{"compound": "ordered ScAl0.5Ga0.5O3", "space_group": "R3, rhombohedral", "method": "r2SCAN", "remark": "doubtful: it includes the strain energy of another functional's geometry", "energy of mixing from ScAlO3 and ScGaO3 in the R3c structure [meV/atom]": 3.878}